[r2SCAN molecular dynamics] low-quartz SiO2(0001) with 9.7 geminal silanols per square nanometre, in which 9.7 OH per square nanometre have been exchanged for F, one impact of a neutral 50 eV Ar atom, normal incidence at 0 K, aimed 0.1 Å off the highest Si, the path missing an F 1.3 Å above the top by 0.91 Å and a top-level Si by 0.10 Å, z measured downward from the host's highest atom, negative above it (remark: one trajectory, not a mean): projectile depth d(t = 25.9 fs) = -1.26 Å, projectile depth d(t = 38 fs) = -1.01 Å, projectile depth d(t = 66.5 fs) = -1.14 Å, projectile depth d(t = 137.9 fs) = -2.04 Å, projectile depth d(t = 200.6 fs) = -3.16 Å, projectile depth d(t = 264.7 fs) = -4.33 Å